Mg₆SeTe₅ (Cm) by HSEsol → calculated smallest valence-to-conduction band gap at the same k-point 2.987 eV
K2Te (Fm-3m) by vdW-DF-cx → calculated smallest valence-to-conduction band gap at the same k-point 2.306 eV
MoSeTe (R3m) by PBE0@PBE → calculated smallest valence-to-conduction band gap at the same k-point 2.638 eV
PtSSe, nanosheet by DFT-r2SCAN → calculated smallest valence-to-conduction band gap at the same k-point 1.864 eV